Calculated properties

SrCa5Zn4 [P4/mmm], (110) surface, 7.8 Å film by r²SCAN → vacuum work function 2.9 eV
SrMgLaIn [P4mm, no. 99], (110) surface, 13.9 Å thick film by HSE → vacuum work function 3.2 eV
YSc2ZrSb2 [I4mm, no. 107], (100) surface, 4.2 Å thick film by r²SCAN → vacuum work function 3.4 eV
BaIr2Sn2 [P4/nmm, no. 129], (100) surface, 6.8 Å thick film by r²SCAN+D3(BJ)-ATM → vacuum work function 3.5 eV
CaIrGaAl [R3m, no. 160], (11-20) surface, 17.1 Å thick film by GGA-PBEsol → vacuum work function 4.1 eV
Sc3TiIr4 [P4/mmm, no. 123], (110) surface, 4.4 Å thick film by BLYP → vacuum work function 3.2 eV
Rh2NiGa3 [P4/mmm, no. 123], (110) surface, 8.5 Å thick film by HSE12+SOC → vacuum work function 4.8 eV
CaRuSn [P4/nmm, no. 129], (100) surface, 11.3 Å thick film by TASK → vacuum work function 3.1 eV
ordered Ba0.5Ca0.5AgZn [P-3m1, no. 164], (11-20) surface, 4.7 Å thick film by GGA-PBEsol → vacuum work function 3.2 eV
Mo2GaC [R3m], (11-20) surface, 9.0 Å film by GGA-PBEsol → vacuum work function 4.2 eV
UNI [P4/nmm], sheet, 1 layer by r²SCAN+D3(BJ) (remark: doubtful) → vacuum work function 4.4 eV
Zr3As2, slab cut parallel to the (001) plane, about 10 Å thick, with titanium in place of the outermost zirconium by HSEsol (remark: doubtful) → vacuum work function 3.8 eV
LaPtGe2 [Cmcm, no. 63], (001) surface, 8.8 Å thick film by r²SCAN+SOC → vacuum work function 3.9 eV
BaZnIn3 [I4mm, no. 107], (100) surface, 9.4 Å thick film by r²SCAN → vacuum work function 3.6 eV
TaSn2PtSe8 [Pm, no. 6], nanosheet, number of layers: 1 by rVV10 → vacuum work function 5.4 eV
YPtNi [P-62m, no. 189], (10-10) surface, 5.9 Å thick film by r²SCAN → vacuum work function 3.4 eV